Computed values

Compound & Method & Remark & Reaction barrier measured from the adsorbed reactant [eV] \\
\hline
the reaction BHCl* → BCl* + H* on Mo(110) & r²SCAN+rVV10//rev-vdW-DF2 & the same calculation in rev-vdW-DF2 missed its lab check & 0.23 \\